Computed values

ThCoC [P42/mmc] was studied in DFT (r2SCAN), where its formation enthalpy equals -0.31 eV per atom.

Within r2SCAN, for the best-conducting or the mean polarisation, cubic Ca2AuIn [Fm-3m, cubic] is found to have a lowest plasmon energy (best-conducting or mean polarization) of 10.93 eV.